DFT results

r²SCAN run on CaLaIrAu [Amm2], on the lattice of CaLaIrNi finished: density of states N(E) averaged over approximately E_F ± 0.2 eV = 0.506 states/eV per atom, average v_F = 4.545 10⁵ m/s
DFT-LDA run on TaHf2Se4Te2 [C2/m], applied [010]–[001] shear of +1.5% finished: density of states N(E) averaged over approximately E_F ± 0.2 eV = 0.394 states/eV per atom